1. NbVC2 in #59, 4/4 superlattice: r²SCAN mean distance from V to its 6 nearest neighbours 2.127 Å